First-principles data

r2SCAN+rVV10 run on RbKTl₂I₄ (space group P2/m) finished: electron density of states mass = 0.49 m_e, effective density of conduction states at 300 K = 8.7e+18 per cm³, distance to the next conduction band = 0.54 eV, hole mass = 2.2 m_e, hole density of states mass = 2.4 m_e, effective density of valence states at 300 K = 9.2e+19 per cm³
r2SCAN+rVV10 run on TiSe2 (space group R-3m) finished: nearest neighbours (Ti–Se) = 2.55 Å
DFT (r2SCAN) run on Ti3GaC (space group Pmmn) finished: resistivity times mean free path along worst axis = 38.3 ×10⁻¹⁶ Ω m²
r2SCAN+U run on double perovskite Ca₂NiWO₆ finished: quadrupole coupling size (Ni) = 3.32 MHz, highest NQR line (Ni) = 1.76 MHz, field gradient Vzz (W) = -3.65 ×10²¹ V/m², field gradient's asymmetry (W) = 0.38
hybrid DFT (HSE06) run on CuCdRhF₆ (space group P4₂nm) finished: calculated band gap = 1.53 eV
r2SCAN+U+rVV10 run on Li₂Fe₂Cl₇ (space group C2/m) finished: hole mass (at 6° from c) = 2.1 m_e, hole mass (at 6° from the normal to the bc plane) = 38 m_e
DFT (r2SCAN) run on Sr₂Mg₆Ge₃ (space group P-62m) finished: states at the Fermi level per eV per atom of its element (Sr 4d) = 0.50, states at the Fermi level per eV per atom of its element (Ge 4s) = 0.013, states at the Fermi level per eV per atom of its element (Ge 4p) = 0.32
DFT (r2SCAN) run on Ca2LaZn4 (space group Immm) finished: width of hyperbolic range = 0.00 eV, mean interband ε2 from 800 to 2500 nm = 42
DFT (r2SCAN) run on orthorhombic Y2Mo3O12 (space group Pbcn) finished: bulk modulus = 31 GPa
DFT (r2SCAN) run on TiPdCu₂Zn (space group P2₁/m) finished: states at the Fermi level per eV per atom of its element (Ti 3d) = 1.46, states at the Fermi level per eV per atom of its element (Pd 4d) = 0.17, states at the Fermi level per eV per atom of its element (Cu 3d) = 0.11, states at the Fermi level per eV per atom of its element (Zn 3d) = 0.016
DFT (r2SCAN) run on Zr₂AsP (space group R3m) finished: shear modulus = 80.9 GPa, Young's modulus = 202 GPa, Poisson ratio = 0.25, density = 6.15 g/cm³, hydrostatic bulk modulus = 134 GPa, universal anisotropy index = 0.43
DFT (r2SCAN) run on CaAu₄Bi (space group F-43m) finished: shear modulus = 26.4 GPa, Young's modulus = 72.7 GPa, Poisson ratio = 0.38, density = 13.5 g/cm³, hydrostatic bulk modulus = 101 GPa, universal anisotropy index = 0.17
DFT (r2SCAN) run on CaHfTiIr₂ (space group I-4m2) finished: interband ε2 (3 eV) = 11, interband ε2 (5 eV) = 10
DFT (r2SCAN) run on Ra₂BiCmO₆ (space group C2/m) finished: field gradient Vzz (Ra) = -3.24 ×10²¹ V/m², field gradient's asymmetry (Ra) = 0.65, field gradient Vzz (Bi) = 0.34 ×10²¹ V/m², field gradient's asymmetry (Bi) = 0.61, quadrupole coupling size (Bi) = 3.45 MHz, highest NQR line (Bi) = 0.557 MHz
r2SCAN + spin-orbit coupling run on strontium nitride iodide (Sr₂NI) (space group P6₃/mmc) finished: valence spin splitting = 0.00 meV, valence spin splitting coefficient α = 0.00 eV Å, conduction spin splitting = 0.00 meV, conduction spin splitting coefficient α = 0.00 eV Å
r2SCAN+U+rVV10 run on Cu₂PuCl₈ (space group P-1) finished: other spins edge below the valence band top = 0.21 eV, other spins edge above the conduction band bottom = 1.09 eV
DFT (r2SCAN) run on ScZr₂TaC₄ (space group P2/m) finished: calculated band gap = 0.00 eV
r2SCAN shifted to the HSE06 gap + spin-orbit coupling run on Lu₃BiO₃ (space group C2/m) finished: refractive index at 589 nm (along b) = 2.82, refractive index at 589 nm (at 12° from a) = 3.07, refractive index at 589 nm (at 40° from c) = 3.40
r2SCAN+U run on TaWO5 (space group C2/c) finished: distance to the next valence band of its spin = 0.00 eV
DFT (r2SCAN) run on Sc₂Pd₃Zn (space group P-3m1) (remark: metallic, and in good metals electrons carry most of the heat) finished: bulk over shear modulus = 4.84, longitudinal sound speed = 4.53 km/s, transverse sound speed = 1.82 km/s, mean sound speed = 2.06 km/s, Debye temperature = 242 K, minimum lattice thermal conductivity = 0.70 W/(m K)
DFT (r2SCAN) run on Sm₅DyN₆ (space group C2/m) finished: distance to the next valence band = 0.00 eV
r2SCAN+rVV10 run on C₃₂H₁₆F₁₂N₆O₄S₈Zn (space group P-1) finished: mean Bader basin volume (Zn) = 8.7 Å³, mean Bader basin volume (C) = 9.1 Å³, mean Bader basin volume (O) = 15.5 Å³, mean Bader basin volume (N) = 15.2 Å³, mean Bader basin volume (H) = 6.0 Å³, mean Bader basin volume (S) = 24.8 Å³
DFT (r2SCAN) run on Ti₂CTe (space group P6₃/mmc) finished: states at the Fermi level per eV per atom of its element (Ti 3d) = 0.56, states at the Fermi level per eV per atom of its element (C 2p) = 0.034, states at the Fermi level per eV per atom of its element (Te 5s) = 0.007, states at the Fermi level per eV per atom of its element (Te 5p) = 0.072
hybrid DFT (HSE06) run on KCu(HSeO3)2Cl (space group P2/c) finished: calculated band gap = 3.69 eV